Simulation summary

When electrons in the conduction band of cubic F6O4PbZr3 (Fm-3m) is calculated with r²SCAN with spin–orbit coupling, the Seebeck coefficient (1e+18 cm⁻³ doping, 600 K) is -717 μV K⁻¹, the Seebeck coefficient (1e+19 cm⁻³ doping, 600 K) is -519 μV K⁻¹, the Seebeck coefficient (1e+20 cm⁻³ doping, 600 K) is -321 μV K⁻¹ and the Seebeck coefficient (1e+21 cm⁻³ doping, 600 K) is -121 μV K⁻¹.
We ran r²SCAN with spin–orbit coupling on holes in BaMg2(PO4)2 (R-3) and found that its Seebeck coefficient (1e+18 cm⁻³ doping, 600 K) is 808 μV K⁻¹, its Seebeck coefficient (1e+19 cm⁻³ doping, 600 K) is 610 μV K⁻¹, its Seebeck coefficient (1e+20 cm⁻³ doping, 600 K) is 412 μV K⁻¹ and its Seebeck coefficient (1e+21 cm⁻³ doping, 600 K) is 219 μV K⁻¹.
When electrons in La3ZnAlS7 (P63) is calculated with HSE06 with spin–orbit coupling, the Seebeck coefficient (1e+18 cm⁻³ doping, 600 K) is -651 μV K⁻¹, the Seebeck coefficient (1e+19 cm⁻³ doping, 600 K) is -453 μV K⁻¹, the Seebeck coefficient (1e+20 cm⁻³ doping, 600 K) is -256 μV K⁻¹ and the Seebeck coefficient (1e+21 cm⁻³ doping, 600 K) is -78 μV K⁻¹.
When electrons in the conduction band of rhombohedral BiGaMg2O6 (R3) is calculated with r²SCAN with spin–orbit coupling, the Seebeck coefficient (1e+18 cm⁻³ doping, 600 K) is -461 μV K⁻¹, the Seebeck coefficient (1e+19 cm⁻³ doping, 600 K) is -267 μV K⁻¹ and the Seebeck coefficient (1e+20 cm⁻³ doping, 600 K) is -105 μV K⁻¹.
When electrons in the conduction band of rhombohedral Ga4HgP4Se (R3m) is calculated with HSE06 with spin–orbit coupling, the Seebeck coefficient (1e+18 cm⁻³ doping, 600 K) is -431 μV K⁻¹, the Seebeck coefficient (1e+19 cm⁻³ doping, 600 K) is -274 μV K⁻¹, the Seebeck coefficient (1e+20 cm⁻³ doping, 600 K) is -189 μV K⁻¹ and the Seebeck coefficient (1e+21 cm⁻³ doping, 600 K) is -84 μV K⁻¹.
We ran r²SCAN with spin–orbit coupling on electrons in Sr3Sc2Bi4 (C2/m) (remark: The undoped crystal's own electrons and holes change the coefficient by 10 μV/K or more up to 10¹⁹ per cm³ at 300 K, up to 10²⁰ at 600 K and up to 10²¹ at 900 K, and the second set's often at heavier doping and lower temperature too. Those values, of which some even have their sign reversed, hang on the gap, and on giving electrons and holes the same relaxation time. r2SCAN usually makes a gap too narrow. HSE06 gives these bands a gap of 0.49 eV) and found that its Seebeck coefficient (1e+18 cm⁻³ doping, 600 K) is 142 μV K⁻¹, its Seebeck coefficient (1e+19 cm⁻³ doping, 600 K) is 110 μV K⁻¹, its Seebeck coefficient (1e+20 cm⁻³ doping, 600 K) is -174 μV K⁻¹ and its Seebeck coefficient (1e+21 cm⁻³ doping, 600 K) is -145 μV K⁻¹.
When p-type transport in perovskite barium zirconium sulfide (Pnma) is calculated with HSE06 with spin–orbit coupling, the Seebeck coefficient (1e+18 cm⁻³ doping, 600 K) is 733 μV K⁻¹, the Seebeck coefficient (1e+19 cm⁻³ doping, 600 K) is 535 μV K⁻¹, the Seebeck coefficient (1e+20 cm⁻³ doping, 600 K) is 343 μV K⁻¹ and the Seebeck coefficient (1e+21 cm⁻³ doping, 600 K) is 169 μV K⁻¹.
We ran HSE06 with spin–orbit coupling on electrons in the conduction band of tetragonal tungsten trioxide (P4/nmm) and found that its Seebeck coefficient (1e+18 cm⁻³ doping, 600 K) is -568 μV K⁻¹, its Seebeck coefficient (1e+19 cm⁻³ doping, 600 K) is -370 μV K⁻¹, its Seebeck coefficient (1e+20 cm⁻³ doping, 600 K) is -175 μV K⁻¹ and its Seebeck coefficient (1e+21 cm⁻³ doping, 600 K) is -30 μV K⁻¹.
When electrons in C6H18O8P2Zn (C2/c) is calculated with HSE06 with spin–orbit coupling, the Seebeck coefficient (1e+18 cm⁻³ doping, 600 K) is -620 μV K⁻¹, the Seebeck coefficient (1e+19 cm⁻³ doping, 600 K) is -421 μV K⁻¹, the Seebeck coefficient (1e+20 cm⁻³ doping, 600 K) is -225 μV K⁻¹ and the Seebeck coefficient (1e+21 cm⁻³ doping, 600 K) is -49 μV K⁻¹.
When electrons in the conduction band of tetragonal AsCaFZn (P4/nmm) is calculated with r²SCAN with spin–orbit coupling, the Seebeck coefficient (1e+18 cm⁻³ doping, 600 K) is -473 μV K⁻¹, the Seebeck coefficient (1e+19 cm⁻³ doping, 600 K) is -280 μV K⁻¹ and the Seebeck coefficient (1e+20 cm⁻³ doping, 600 K) is -126 μV K⁻¹.
We ran HSE06 with spin–orbit coupling on electrons in PKU-5 (Al4B6O15) and found that its Seebeck coefficient (1e+18 cm⁻³ doping, 600 K) is -518 μV K⁻¹, its Seebeck coefficient (1e+19 cm⁻³ doping, 600 K) is -322 μV K⁻¹ and its Seebeck coefficient (1e+20 cm⁻³ doping, 600 K) is -142 μV K⁻¹.
We ran r²SCAN with spin–orbit coupling on p-type transport in scheelite-type CaF4Zn (remark: The holes are so heavy that they may hop rather than move in bands, which the calculation assumes) and found that its Seebeck coefficient (1e+18 cm⁻³ doping, 600 K) is 884 μV K⁻¹, its Seebeck coefficient (1e+19 cm⁻³ doping, 600 K) is 685 μV K⁻¹, its Seebeck coefficient (1e+20 cm⁻³ doping, 600 K) is 487 μV K⁻¹ and its Seebeck coefficient (1e+21 cm⁻³ doping, 600 K) is 286 μV K⁻¹.
When p-type transport in orthorhombic As2GaK2Na (Ibam) is calculated with r²SCAN with spin–orbit coupling, the Seebeck coefficient (1e+18 cm⁻³ doping, 600 K) is 714 μV K⁻¹, the Seebeck coefficient (1e+19 cm⁻³ doping, 600 K) is 516 μV K⁻¹, the Seebeck coefficient (1e+20 cm⁻³ doping, 600 K) is 321 μV K⁻¹ and the Seebeck coefficient (1e+21 cm⁻³ doping, 600 K) is 144 μV K⁻¹.
When p-type transport in rhombohedral barium cyanamide is calculated with HSE06 with spin–orbit coupling, the Seebeck coefficient (1e+18 cm⁻³ doping, 600 K) is 773 μV K⁻¹, the Seebeck coefficient (1e+19 cm⁻³ doping, 600 K) is 575 μV K⁻¹, the Seebeck coefficient (1e+20 cm⁻³ doping, 600 K) is 377 μV K⁻¹ and the Seebeck coefficient (1e+21 cm⁻³ doping, 600 K) is 182 μV K⁻¹.
We ran r²SCAN with spin–orbit coupling on p-type transport in trigonal O8RbS2Sc (P-3m1) and found that its Seebeck coefficient (1e+18 cm⁻³ doping, 600 K) is 838 μV K⁻¹, its Seebeck coefficient (1e+19 cm⁻³ doping, 600 K) is 639 μV K⁻¹, its Seebeck coefficient (1e+20 cm⁻³ doping, 600 K) is 441 μV K⁻¹ and its Seebeck coefficient (1e+21 cm⁻³ doping, 600 K) is 242 μV K⁻¹.
When p-type transport in triclinic C4H6ClLiO6 (P-1) is calculated with r²SCAN with spin–orbit coupling (remark: The holes are so heavy that they may hop rather than move in bands, which the calculation assumes), the Seebeck coefficient (1e+18 cm⁻³ doping, 600 K) is 851 μV K⁻¹, the Seebeck coefficient (1e+19 cm⁻³ doping, 600 K) is 652 μV K⁻¹, the Seebeck coefficient (1e+20 cm⁻³ doping, 600 K) is 454 μV K⁻¹ and the Seebeck coefficient (1e+21 cm⁻³ doping, 600 K) is 253 μV K⁻¹.
When p-type transport in rhombohedral Mg2O6SnZr (R3) is calculated with HSE06 with spin–orbit coupling, the Seebeck coefficient (1e+18 cm⁻³ doping, 600 K) is 881 μV K⁻¹, the Seebeck coefficient (1e+19 cm⁻³ doping, 600 K) is 682 μV K⁻¹, the Seebeck coefficient (1e+20 cm⁻³ doping, 600 K) is 484 μV K⁻¹ and the Seebeck coefficient (1e+21 cm⁻³ doping, 600 K) is 286 μV K⁻¹.
When p-type transport in rhombohedral HgO2Sr (R-3m) is calculated with r²SCAN with spin–orbit coupling, the Seebeck coefficient (1e+18 cm⁻³ doping, 600 K) is 737 μV K⁻¹, the Seebeck coefficient (1e+19 cm⁻³ doping, 600 K) is 540 μV K⁻¹, the Seebeck coefficient (1e+20 cm⁻³ doping, 600 K) is 349 μV K⁻¹ and the Seebeck coefficient (1e+21 cm⁻³ doping, 600 K) is 194 μV K⁻¹.
We ran r²SCAN with spin–orbit coupling on holes in KPrO2 (R-3m) and found that its Seebeck coefficient (1e+18 cm⁻³ doping, 600 K) is 880 μV K⁻¹, its Seebeck coefficient (1e+19 cm⁻³ doping, 600 K) is 682 μV K⁻¹, its Seebeck coefficient (1e+20 cm⁻³ doping, 600 K) is 484 μV K⁻¹ and its Seebeck coefficient (1e+21 cm⁻³ doping, 600 K) is 289 μV K⁻¹.
When p-type transport in monoclinic KSe3 (C2) is calculated with HSE06 with spin–orbit coupling, the Seebeck coefficient (1e+18 cm⁻³ doping, 600 K) is 581 μV K⁻¹, the Seebeck coefficient (1e+19 cm⁻³ doping, 600 K) is 384 μV K⁻¹, the Seebeck coefficient (1e+20 cm⁻³ doping, 600 K) is 200 μV K⁻¹ and the Seebeck coefficient (1e+21 cm⁻³ doping, 600 K) is 78 μV K⁻¹.
We ran r²SCAN with spin–orbit coupling on electrons in the conduction band of orthorhombic calcium hafnium sulfide (CaHfS3) (Pnma) and found that its Seebeck coefficient (1e+18 cm⁻³ doping, 600 K) is -662 μV K⁻¹, its Seebeck coefficient (1e+19 cm⁻³ doping, 600 K) is -465 μV K⁻¹, its Seebeck coefficient (1e+20 cm⁻³ doping, 600 K) is -276 μV K⁻¹ and its Seebeck coefficient (1e+21 cm⁻³ doping, 600 K) is -102 μV K⁻¹.
When holes in BaZnOTe (P63mc) is calculated with r²SCAN with spin–orbit coupling, the Seebeck coefficient (1e+18 cm⁻³ doping, 600 K) is 528 μV K⁻¹, the Seebeck coefficient (1e+19 cm⁻³ doping, 600 K) is 332 μV K⁻¹, the Seebeck coefficient (1e+20 cm⁻³ doping, 600 K) is 152 μV K⁻¹ and the Seebeck coefficient (1e+21 cm⁻³ doping, 600 K) is 51 μV K⁻¹.
We ran r²SCAN with spin–orbit coupling on electrons in the conduction band of orthorhombic Rb2Se2Te (Cmc21) (remark: The undoped crystal's own electrons and holes change the coefficient by 10 μV/K or more up to 10¹⁸ per cm³ at 900 K, and the second set's often at heavier doping and lower temperature too. Those values hang on the gap, and on giving electrons and holes the same relaxation time. r2SCAN usually makes a gap too narrow. HSE06 gives these bands a gap of 1.41 eV) and found that its Seebeck coefficient (1e+18 cm⁻³ doping, 600 K) is -589 μV K⁻¹, its Seebeck coefficient (1e+19 cm⁻³ doping, 600 K) is -391 μV K⁻¹, its Seebeck coefficient (1e+20 cm⁻³ doping, 600 K) is -196 μV K⁻¹ and its Seebeck coefficient (1e+21 cm⁻³ doping, 600 K) is -53 μV K⁻¹.
When electrons in the conduction band of 2H-tin disulfide is calculated with r²SCAN with spin–orbit coupling, the Seebeck coefficient (1e+18 cm⁻³ doping, 600 K) is -658 μV K⁻¹, the Seebeck coefficient (1e+19 cm⁻³ doping, 600 K) is -460 μV K⁻¹, the Seebeck coefficient (1e+20 cm⁻³ doping, 600 K) is -265 μV K⁻¹ and the Seebeck coefficient (1e+21 cm⁻³ doping, 600 K) is -96 μV K⁻¹.